Calculated properties

monoclinic ZrTi₂N₃ (No. 12); MS2 (remark: doubtful: it includes the strain energy of another functional's geometry); energy of formation -1.79 eV/atom
cubic TiRhCuSn (No. 216); vdW-DF2; theoretical gap between filled and empty levels 0.000 eV
antiperovskite Ca₃SnO (No. 221), Lu on the Ca site, 1 out of 21; DFT-r2SCAN; lattice constant a 4.807 Å; mean distance from the doped site to its 2 nearest neighbours 2.268 Å; change in volume per atom -0.653 %
cubic WMn₂Al (No. 225), (1 1 0) face, 8.3 Å thick; DFT-PBEsol; density of states within about 0.2 eV of the Fermi level 0.841 states/eV per atom; spin polarisation near the Fermi level -18.59 %; largest spin moment on one atom 1.877 μB
tetragonal Mg₂CdZn₂Se₅ (No. 119), (1 0 0) face, 6.2 Å thick; DFT-PBEsol; electron affinity 3.81 eV
rhombohedral GeBi₂Te₄ (No. 166), Si on the Bi site, 1 out of 8; rVV10; substitution energy 1.18 eV
tetragonal Ba₇GaBi₂O₂ (No. 139), (1 0 0) face, 7.9 Å thick; DFT-PBEsol; work function 2.47 eV
monoclinic Sn₃Si₄C₃ (No. 8), neutral vacancy on the Sn sublattice (site 1 of 3), 30-atom simulation cell; HISS (remark: doubtful: a label or description may not fit the structure that was computed); density of states within about 0.4 eV of the Fermi level 0.092 states/eV per atom
InGaO₃ II, Cr on the Ga site, 1 out of 6; DFT-HSE06; net spin moment of the cell 3 μB; largest spin moment on one atom 2.827 μB
orthorhombic Pd₄SnPb (No. 31); mBEEF; density of states within about 0.4 eV of the Fermi level 0.382 states/eV per atom
trigonal Sc₃RuPt₂ (No. 164), (101̄0) face, 15.8 Å thick; optB86b-vdW; work function 3.74 eV
trigonal InAl₃As₃Sb (No. 156), (112̄0) face, 4.2 Å thick; N12-SX; theoretical smallest direct gap 2.588 eV
monoclinic Cu₂HfS₃ (No. 12), (1 1 0) face, 3.6 Å thick; DFT-HSE06; theoretical band gap 2.22 eV
trigonal Pb₂GeBr₆ (No. 162), Sn on the Pb site, 1 out of 6; DD-RSH-CAM; theoretical widest gap near the Fermi level 3.537 eV; theoretical gap between filled and empty levels 3.537 eV
tetragonal AgHg₂AlSe₄ (No. 121); rMS-RPBEl (remark: doubtful: it includes the strain energy of another functional's geometry); energy of formation -0.36 eV/atom
tetragonal LaCu₂BiO₂Se₂ (No. 99), Sb on the Bi site, 1 out of 4; OFR2 (remark: doubtful: it includes the strain energy of another functional's geometry); substitution energy 0.22 eV
hexagonal Ta₂BP (No. 194), (112̄0) face, 5.0 Å thick; PET-OMAD-S (machine-learned potential); surface energy 3.13 J/m2
tetragonal YPt₂GaSi (No. 129), (1 0 0) face, 6.2 Å thick; BEEF-vdW (remark: doubtful: it includes the strain energy of another functional's geometry); surface energy 1.29 J/m2
monoclinic BiSbSi₂O₇ (No. 5); DD-r2SCANH; theoretical band gap 4.14 eV
orthorhombic Ca₅Ga₂N₄ (No. 64); DFT-PBEsol; energy of formation -0.86 eV/atom
tetragonal Al₇PSb₆ (No. 119), Zn on the Al site (site 1 of 4), 1 out of 14; DFT-r2SCAN (remark: doubtful); net spin moment of the cell 0.333 μB; largest spin moment on one atom 0.045 μB
monoclinic RbNaMgO₂ (No. 15), (0 0 1) face, 9.3 Å thick; DFT-HSE06; ionization energy 4.22 eV
trigonal TiPt₃Se₈ (No. 164), neutral Ti-on-Pt antisite (site 1 of 2), 36-atom simulation cell; HSE06+D3(BJ) (remark: doubtful: the average over energy may be far from the value at the Fermi level itself, and can even change the other way); density of states within about 0.4 eV of the Fermi level 0.144 states/eV per atom
HgZnTe2 (Pmn21); r2SCAN+rVV10; energy of formation -0.33 eV/atom
triclinic Pb₂SnMgTe₄ (No. 2); sX-LDA; theoretical band gap 0.57 eV
Tl2ZrSe3 (P21/m), neutral Ar interstitial, 24-atom cell, from the pure elements; DFT-r2SCAN; defect formation energy 2.13 eV
trigonal Au₃Ag₇In₂ (No. 156), neutral vacancy on the In sublattice (next to 6 Ag and 6 In), 48-atom simulation cell; DFT-r2SCAN; mean outward shift of the defect site's first shell of neighbours -0.038 Å; largest shift of a host atom 0.084 Å
monoclinic Nb₂W₅Mo₅ (No. 12), neutral vacancy on the W sublattice (next to 6 Mo and 2 W), 36-atom simulation cell; DFT-r2SCAN; mean outward shift of the defect site's first shell of neighbours 0.006 Å; largest shift of a host atom 0.029 Å
trigonal Sr₃Mg₂Au₄Ga₂ (No. 164); r2SCAN+D3(BJ)+SOC; density of states within about 0.4 eV of the Fermi level 0.485 states/eV per atom
monoclinic H₆AlO₄I (No. 15), Ga on the Al site, 1 out of 4; DFT-r2SCAN (remark: doubtful); lattice constant b 13.87 Å
rhombohedral CsYIn₂Br₆ (No. 146), Cl on the Br site (site 1 of 2), 1 out of 18; WC (remark: doubtful: it includes the strain energy of another functional's geometry); substitution energy -0.31 eV
orthorhombic W₃CoB₃ (No. 63), neutral vacancy on the Co sublattice, 42-atom simulation cell; DFT-r2SCAN; mean outward shift of the defect site's first shell of neighbours -0.022 Å; largest shift of a host atom 0.055 Å